| Crystal | Symmetry | System | Theory | Lowest optical phonon at the zone centre (negative if imaginary) [cm⁻¹] |
|---|---|---|---|---|
| GeSi3 | R3m | at 1.5 GPa | optB86b-vdW | 89.62 |
| zinc-blende SiGe | F-43m | +1.2% biaxial strain in the (110) plane | LDA | 405.3 |
| CoAg | P-6m2, hexagonal | - | EAM (force field) | 107.3 |
| LiBr | - | sheet, +1.6% biaxial strain in its plane | PBE+D4 | 62.24 |